- phosphorus at the Σ17 (410)[001] symmetric tilt boundary in face-centered cubic copper, area per solute atom of 0.79 nm²: r2SCAN (remark: this method missed its lab check) min E_seg vs. substitutional solute in bulk Cu (E_seg < 0: segregation favored) -0.79 eV
- Bi at the coincidence interface of Cu(111) with N-terminated TiN(111), substituting on the most open Cu site, one solute atom per 0.66 nm², matched at 4:3 surface cells, rotated by 30°, TiN strained by -2.4% and -2.4%: r2SCAN (remark: not checked against measurements; an idealized interface, with no sites tried inside the TiN) energy of the segregated solute minus that of the solute on a substitutional site in bulk Cu 0.19 eV
- Ga at the coincidence-site interface formed by joining Cu(111) to Ru(0001), substituting on the most open Cu site, one solute atom per 0.72 nm², matched at 13:12 surface cells, rotated by 16.1°, Ru strained by -2.7% and -2.7%: r2SCAN (remark: not checked against measurements; an idealized interface, with no sites tried inside the Ru) energy of the segregated solute minus that of the solute on a substitutional site in bulk Cu -0.21 eV
- Co at the coincidence interface of Cu(111) with bcc Ta(110), one solute atom per 0.78 nm², matched at 14:10 surface cells, rotated by 10.2°, Ta strained by 3.1% and -2.7%: RPBE (remark: not checked against measurements; an idealized interface, with no sites tried inside the Ta) min E_seg vs. substitutional solute in bulk Cu (E_seg < 0: segregation favored) -0.45 eV
- tin at the coincidence-lattice interface of copper (111) with the nitrogen-terminated (0001) face of WC-type TaN, area per solute 0.66 nm², supercell with 4:3 surface cells, rotation angle 30°, in-plane strains in TaN of -0.6% and -0.6%: r2SCAN (remark: not checked against measurements; an idealized interface, with no sites tried inside the TaN) min E_seg vs. substitutional solute in bulk Cu (E_seg < 0: segregation favored) 0.07 eV
- Al at the coincidence interface of Cu(111) with N-terminated wurtzite AlN(000-1), most stable interstitial site, one solute atom per 0.72 nm², matched at 13:9 surface cells, rotated by 13.9°, AlN strained by -2.2% and -2.2%: r2SCAN (remark: not checked against measurements; an idealized interface, with no sites tried inside the AlN) energy of the segregated solute minus that of the solute on a substitutional site in bulk Cu -0.32 eV
- interfacial S in the coincidence cell of Cu(111) on Ta-terminated trigonal Ta₂N(0001), area per solute 0.72 nm², supercell with 13:9 surface cells, rotation angle 13.9°, in-plane strains in Ta₂N of -1.2% and -1.2%: RPBE (remark: not checked against measurements; an idealized interface, with no sites tried inside the Ta2N) min E_seg vs. substitutional solute in bulk Cu (E_seg < 0: segregation favored) -0.86 eV
- interfacial Ag at coincident Cu(111)/3C-SiC(1̄1̄1̄) (C-terminated), area per solute 0.72 nm², supercell with 13:9 surface cells, rotation angle 13.9°, in-plane strains in SiC of -1.4% and -1.4%: RPBE (remark: not checked against measurements; an idealized interface, with no sites tried inside the SiC) min E_seg vs. substitutional solute in bulk Cu (E_seg < 0: segregation favored) -0.09 eV